* α-cristobalite SiO2(101) with 2.4 OSiMe3 and 2.4 OH per nm², C atom (in a molecule with no bond to the surface; bonded to 2 H, O and C; one of 4 alike) of intact adsorbed Si(OEt)4, coverage 0.61 per nm²: r2SCAN ΔSCF on r2SCAN+rVV10 geometries (remark: its lab check passed, but had no case like this; one of several forms of this termination) C 1s binding energy (referenced to the vacuum level of the adsorbate-free surface, calibrated to one measured line) 291.36 eV
* hydroxylated α-Al2O3(0001) termination with 15.3 μ-OH/nm², C atom (in a molecule with no bond to the surface; bonded to 3 H and C; one of 3 alike) of intact adsorbed dicobalt hexacarbonyl tert-butylacetylene, at a coverage of 0.73/nm²: HSE06 ΔSCF on r2SCAN+rVV10 geometries (remark: its lab check passed, but had no case like this) C 1s binding energy (referenced to the vacuum level of the adsorbate-free surface, calibrated to one measured line) 289.46 eV
* amorphous Si3N4 surface bearing 4.3 F nm⁻² and 4.3 NH nm⁻², C atom (in CO; bonded to O, and to N and Si of the surface) of reacted CO (inserted into a surface Si-N bond), at a coverage of 0.86/nm²: HSE06 ΔSCF on r2SCAN+rVV10 geometries (remark: its lab check passed, but had no case like this; one small patch, and a learned potential made the glass; the surface is metastable, as it has a lower form; other products may be lower; less sure, as electrons probably drifted into a level that the hole pulls down) C 1s binding energy (referenced to the vacuum level of the adsorbate-free surface, calibrated to one measured line) 292.07 eV
* bare m-HfO2(-111) surface, C atom (in C2H5; bonded to 2 H and C, and to Hf of the surface) of the adsorbed product of the step GaEt3 → GaEt2* + Et*, at a coverage of 0.76/nm²: HSE06 ΔSCF on r2SCAN+rVV10 geometries (remark: its lab check passed, but had no case like this; the product may have lower forms) C 1s binding energy (referenced to the vacuum level of the adsorbate-free surface, calibrated to one measured line) 287.54 eV
* adsorbate-free hexagonal La2O3(0001), C atom (bonded to 2 H, C and S) of intact adsorbed EtSH, at a coverage of 0.83/nm²: HSE06 ΔSCF on r2SCAN+rVV10 geometries (remark: its lab check passed, but had no case like this; at best metastable, as a reacted form is lower; a little less sure, as it converged slowly) C 1s binding energy (referenced to the vacuum level of the adsorbate-free surface, calibrated to one measured line) 290.71 eV